Calculations on F_O in SmSeO3Cl (space group Pnma) (Wyckoff position 4c at (0.25, 0.25, 0.81), chemical potentials set by the host's decomposition phases) with r2SCAN with HSE06 band edges (remark: further charges may be stable) yield a defect formation energy at mid-gap of 1.71 eV.